Computed values

Formula	Case	Theory	Result
CH3CH(CH3)NCCH3 adsorbed on Co/Si-terminated CoSi2(110)	-	rev-vdW-DF2	shortest bond from adsorbate C to surface Si 1.89 Å; shortest bond from adsorbate N to surface Si 1.89 Å; longest C-C bond length within the adsorbate 1.53 Å; longest C-N bond length within the adsorbate 1.49 Å
CH3 adsorbed on Si-terminated IrSi(011) (axes b < a < c) precovered with 7.6 Si per nm²	1.57 nm² cell	rev-vdW-DF2	shortest bond from adsorbate C to surface Si 1.89 Å; C-H bond length within the adsorbate 1.10 Å